DFT results

According to SevenNet-l3i5+D3(BJ) (machine-learned potential), SnSi5C6 (P3m1, #156) has a Hill-averaged shear modulus G_H of 113.6 GPa, an isotropic Young's modulus in the Voigt–Reuss–Hill (VRH) scheme of 289.6 GPa, a single-crystal elastic constant C11 of 383.9 GPa, a single-crystal elastic constant C12 of 166.8 GPa, a single-crystal elastic constant C13 of 99.69 GPa and a single-crystal elastic constant C33 of 433.1 GPa.

According to r²SCAN, ordered Si0.5Ge0.5C (P-4m2, #115) has a lattice parameter a of 3.156 Å and a c of 8.920 Å.

When PbF2 (CaF2 type, Fm-3m) is measured, the band gap is 5.0 eV (approximate). According to HSE06@PBE, α-PbF2 has a theoretical electronic band gap of 5.48 eV.

At the HSE06@PBE level, the (110) surface of Li2ClF (P4/mmm) (7.2 Å film) (remark: doubtful: the cells may differ in a second way, such as a distortion that only some of them made, so their differences needn't come from the stated change) shows an EA of 1.05 eV.